## bare Ru(0001), surface Ru atom (bonded to 9 Ru, and to N of the adsorbate; 0.1 Å above the adsorbate-free surface's top heavy atom; one of 3 alike) beside intact adsorbed NO, coverage 0.99 per nm²
RPBE ΔSCF on r2SCAN+rVV10 geometries results
BE(Ru 3d5/2) relative to the Fermi edge with single-line experimental calibration: 279.73 eV
Ru 3d5/2 binding energy shift relative to the substrate peak: -0.27 eV